Simulation summary

Q: What does PBE give for nitrogen incorporated on the oxygen sublattice (site 5 of 8) in HfTi3O8 [#6] (1 out of 16)?
A: The net spin moment of the cell is 1 μB and the largest spin moment on one atom is 0.785 μB.

Task: estimate the r²SCAN result for nitrogen incorporated on the oxygen sublattice (site 2 of 4) in libethenite (HCu2PO5) (1 out of 20) (remark: doubtful: the moment doesn't fit the electron count, so bands are partly filled on this k-mesh).
Answer: net spin moment of the cell 7.866 μB and largest spin moment on one atom 0.722 μB

Task: estimate the LDA result for manganese incorporated on the silver sublattice in AgHF2 [#166] (1 out of 8) (remark: doubtful: the moment doesn't fit the electron count, so bands are partly filled on this k-mesh).
Answer: net spin moment of the cell 5.074 μB and largest spin moment on one atom 4.861 μB

Q: What does PBE give for a neutral arsenic-on-indium antisite defect (site 3 of 4) in In4AlAs5 [#8] (30-site supercell) (remark: doubtful)?
A: The net spin moment of the cell is 0.222 μB and the largest spin moment on one atom is 0.025 μB.

Q: What does HSE06+D3(BJ) give for a neutral hydrogen interstitial in CaGa2P2 [#194] (30-site supercell) (remark: doubtful)?
A: The net spin moment of the cell is 1 μB.

Task: estimate the TPSS result for hafnium incorporated on the scandium sublattice (site 1 of 2) in YSc2InN4 [#99] (1 out of 8) (remark: doubtful).
Answer: net spin moment of the cell 0.333 μB and largest spin moment on one atom 0.037 μB

Q: What does PBE give for chlorine incorporated on the oxygen sublattice (4-fold site) in Li2GeO3 [#36] (1 out of 18)?
A: The net spin moment of the cell is 0.982 μB and the largest spin moment on one atom is 0.128 μB.

Task: estimate the RPBE result for zinc incorporated on the manganese sublattice in NaMnO2 [#13] (1 out of 8).
Answer: net spin moment of the cell 3 μB and largest spin moment on one atom 3.562 μB

Task: estimate the r²SCAN result for the neutral oxygen vacancy (site 2 of 2) in ScRuFe2O6 [#146] (40-site supercell) (remark: doubtful).
Answer: net spin moment of the cell 4 μB and largest spin moment on one atom 3.682 μB

Q: What does PBEsol give for germanium incorporated on the aluminum sublattice (site 1 of 2) in ScInAl2O6 [#146] (1 out of 8) (remark: doubtful)?
A: The net spin moment of the cell is 0.297 μB and the largest spin moment on one atom is 0.026 μB.

Task: estimate the PBEsol result for the neutral phosphorus vacancy in zinc-blende BP (54-site supercell) (remark: doubtful).
Answer: net spin moment of the cell 0.106 μB and largest spin moment on one atom 0.004 μB

Q: What does PBE give for S substituting for N in w-BN [P63mc] (1 in 36) (remark: doubtful: the moment doesn't fit the electron count, so bands are partly filled on this k-mesh)?
A: The net spin moment of the cell is 0.778 μB and the largest spin moment on one atom is 0.037 μB.

Q: What does PBE give for the neutral zinc vacancy in ZnSnS3 [#161] (30-site supercell) (remark: doubtful)?
A: The net spin moment of the cell is 1.923 μB and the largest spin moment on one atom is 0.169 μB.

Task: estimate the r²SCAN+D3(BJ) result for phosphorus incorporated on the sulfur sublattice (site 1 of 4) in WMoS2Se2 [#156] (1 out of 12) (remark: doubtful).
Answer: net spin moment of the cell 0.390 μB and largest spin moment on one atom 0.082 μB

Task: estimate the PBEsol result for manganese incorporated on the chromium sublattice in CuCrS2 [#160] (1 out of 7).
Answer: net spin moment of the cell 20 μB and largest spin moment on one atom 2.495 μB

Q: What does PBEsol give for niobium incorporated on the titanium sublattice in HfTiO4 [#109] (1 out of 6)?
A: The net spin moment of the cell is 0.998 μB and the largest spin moment on one atom is 0.223 μB.